Calculated properties

At the LDA level, Sr₂HfZrO₆ [P4/m] (remark: doubtful: the cell and its end members may not have kept one structure) shows a mixing enthalpy with respect to Pmc21 SrZrO₃ and Pmc21 SrHfO₃ of 0.371 meV atom⁻¹.